First-principles data

Cd-substituted ZnS in the rocksalt structure (Cd cation-site fraction 41.7%), fully relaxed, single Zn₂₈Cd₂₀S₄₈ SQS; HSE06 on r2SCAN+rVV10 geometries (remark: not checked against measurements); valence band offset relative to the wurtzite phase (anion-aligned): 0.09 eV; E_CBM − E_CBM(wurtzite), aligned at the anions: -0.64 eV
zinc blende GaN with Li on 4.17% of the cation sites and Ti on 8.33% of the cation sites, stress-free, one quasi-random Ga42Ti4Li2N48 cell; HSE06 on r2SCAN+rVV10 geometries (remark: not checked against measurements); valence band offset relative to the wurtzite phase (anion-aligned): 0.07 eV; E_CBM − E_CBM(wurtzite), aligned at the anions: -0.43 eV
rock salt Al0.75Sc0.25N with C on 4.17% of the anion sites and O on 4.17% of the anion sites, fully relaxed, single Al₃₆Sc₁₂C₂N₄₄O₂ SQS; HSE06 on r2SCAN+rVV10 geometries (remark: not checked against measurements); valence band offset relative to the wurtzite phase (anion-aligned): 0.36 eV; E_CBM − E_CBM(wurtzite), aligned at the anions: -0.54 eV
rocksalt-structured ZnO with substitutional Hf (2.08% of cation sites) and charge-compensating cation vacancies (2.08% of cation sites), fully relaxed, single Zn₄₆HfO₄₈ SQS; HSE06 on r2SCAN+rVV10 geometries (remark: not checked against measurements); valence band offset relative to the wurtzite phase (anion-aligned): -0.24 eV; E_CBM − E_CBM(wurtzite), aligned at the anions: 0.23 eV
zinc-blende-type AlN alloyed with Mg and Mo at cation fractions of 37.5% and 12.5%, respectively, fully relaxed, single Al₂₄Mg₁₈Mo₆N₄₈ SQS; HSE06 on r2SCAN+rVV10 geometries (remark: not checked against measurements; an electronic state is unsure); valence band offset relative to the wurtzite phase (anion-aligned): -0.07 eV; E_CBM − E_CBM(wurtzite), aligned at the anions: 0.73 eV
layered hexagonal (held flat) Al0.75Sc0.25N with Zn on 8.33% of the cation sites and Zr on 8.33% of the cation sites, stress-free, one quasi-random Al28Sc12Zr4Zn4N48 cell; HSE06 on r2SCAN+rVV10 geometries (remark: not checked against measurements); valence band offset relative to the wurtzite phase (anion-aligned): 0.63 eV; E_CBM − E_CBM(wurtzite), aligned at the anions: -0.12 eV
zinc-blende-type ZnO alloyed with Na and Sc at cation fractions of 8.33% and 8.33%, respectively, fully relaxed, single Zn₄₀Na₄Sc₄O₄₈ SQS; HSE06 on r2SCAN+rVV10 geometries (remark: not checked against measurements); valence band offset relative to the wurtzite phase (anion-aligned): 0.06 eV; E_CBM − E_CBM(wurtzite), aligned at the anions: -0.11 eV
zinc-blende-type AlN alloyed with B and Lu at cation fractions of 16.7% and 16.7%, respectively, fully relaxed, single Al₃₂B₈Lu₈N₄₈ SQS; HSE06 on r2SCAN+rVV10 geometries (remark: not checked against measurements); valence band offset relative to the wurtzite phase (anion-aligned): 0.11 eV; E_CBM − E_CBM(wurtzite), aligned at the anions: -0.84 eV